## Ca$_2$V$_3$O$_8$ [C2/m]
HSE06 hybrid DFT results
mean separation ⟨d⟩ between vanadium and its 4 closest neighbors: 1.868 Å